Q: What does DFT-HSE06 give for IrCdRbH6 (F-43m, #216)?
A: The volume is 12 Å³/atom.

Q: What does DFT-PBEsol give for Sr2CuO3 (Immm) (-2% uniaxial strain along [001]) (remark: without LO-TO splitting)?
A: The highest zone-center phonon frequency is 525 cm-1.

Task: estimate the DFT-PBEsol result for IrLiSe2 (R-3m, #166) (-3% biaxial strain in the (11-20) plane).
Answer: volume 17 Å³/atom

Q: What does DFT-HSE06 give for VTa5C6 (P-3m1, #164) (remark: doubtful: it includes the strain energy of another functional's geometry)?
A: The formation energy is -0.7 eV/atom.

Task: estimate the DFT-PBEsol result for TiRuNiAl (F-43m).
Answer: density of states within about 0.2 eV of the Fermi level 0.736 states/eV per atom, mean Fermi velocity 3.295 10⁵ m/s, Drude plasma energy (mean over directions) 4.264 eV and resistivity times mean free path, ρλ (mean over directions) 9.607 10⁻¹⁶ Ω m²

Q: What does EAM (force field) give for AgPt3Mo4 (Cmm2, #35)?
A: The bulk modulus is 139 GPa.

Task: estimate the HSE03 result for La2CaTe3 (P-3m1, #164) (remark: without LO-TO splitting).
Answer: highest zone-center phonon frequency 166 cm-1

Q: What does optB88-vdW give for B2NP (P3m1, #156) (+2% biaxial strain in the (10-10) plane)?
A: The energy relative to the unstrained cell is 11.84 meV/atom and the mean in-plane stress, positive in tension is 10.09 GPa.

Task: estimate the PET-OMAD-S+D3(BJ) (machine-learned potential) result for PdPtS4Cl4 (P-1).
Answer: volume 19 Å³/atom

Task: estimate the DFT-r2SCAN result for Rb2ScInBr6 (R-3).
Answer: volume 37 Å³/atom

Q: What does TM give for Au4Nb (I4/m, #87) (-2.4% uniaxial strain along [001], other dimensions held)?
A: The computed band gap is 0.0 eV.

Task: estimate the SCAN+rVV10 result for SnNbTiC (P-3m1, #164).
Answer: computed band gap 0.0 eV

Q: What does HSE06+BSE give for zinc-blende SiGe (F-43m) (at 6 GPa)?
A: The refractive index at 589 nm with excitons is 4.346.

Q: What does HSE12s give for NiRhZn4 (I4/mmm, #139) (remark: without LO-TO splitting)?
A: The highest zone-center phonon frequency is 284 cm-1.

Task: estimate the N12 result for ZnIrBa2N (P4/mmm, #123) (+2% uniaxial strain along [110], other dimensions held).
Answer: lowest optical phonon at the zone centre (negative if imaginary) -37.85 cm⁻¹

Task: estimate the TASK result for ZrSiC2 (P3m1, #156) (remark: doubtful).
Answer: mean electron effective mass 0.26 m_e

Task: estimate the HISS result for hafnium monosulfide (HfS) (I4_1md, #109) (-1% biaxial strain in the (001) plane).
Answer: computed band gap 0.3 eV

Task: estimate the MACE-MPA-0 (machine-learned potential) result for In2Mg2IBr3Cl2 (Fmmm, #69).
Answer: bulk modulus 30 GPa

Task: estimate the DFT-HSE06 result for Hg4ZnS4Te (I-4, #82).
Answer: mean electron effective mass 0.06 m_e

Task: estimate the optB88-vdW result for ordered In0.625Al0.375P (R3m, #160).
Answer: computed band gap 1.0 eV

Task: estimate the DFT-r2SCAN result for IrLa6O12 (R-3, #148) (remark: doubtful).
Answer: mean electron effective mass 3.62 m_e

Task: estimate the DFT-PBEsol result for PdPtNi2V2 (Pmm2, #25).
Answer: bulk modulus 243 GPa

Q: What does optB88-vdW give for Cu2La2GeSi (P4mm, #99)?
A: The formation energy is -0.6 eV/atom.

Task: estimate the OFR2 result for RhWV2 (P4/mmm, #123).
Answer: volume 14 Å³/atom

Task: estimate the PET-MAD-S 1.6 (machine-learned potential) result for SnZn2Cd3 (P4/mmm, #123).
Answer: volume 20 Å³/atom

Q: What does DFT-HSE06 give for Al3Au4 (I4/mmm, #139)?
A: The formation energy is -0.4 eV/atom.

Task: estimate the DFT-HSE06 result for LiMgCa (I4mm, #107).
Answer: elastic Debye temperature 348.7 K

Q: What does PET-OMAD-S (machine-learned potential) give for ordered In0.5Al0.5N (P3m1, #156)?
A: The volume is 13 Å³/atom.

Task: estimate the SevenNet-0 (machine-learned potential) result for VTaSi2SbP (P4mm, #99) (remark: doubtful: it relaxed to a cell whose proportions differ from the given one's by over 8%).
Answer: volume 17 Å³/atom

Q: What does DFT (LDA) give for SnTl2ZnSb4 (I-42m, #121) (remark: doubtful: it includes the strain energy of another functional's geometry)?
A: The formation energy is 0.1 eV/atom.

Task: estimate the PET-MAD-S 1.6 (machine-learned potential) result for A15 IrV3.
Answer: highest zone-centre vibration of the computed cell 335.6 cm⁻¹

Task: estimate the DFT-r2SCAN result for Pt4La4Sb3As (Imm2, #44).
Answer: mean distance from Sb to its 3 nearest neighbours 2.645 Å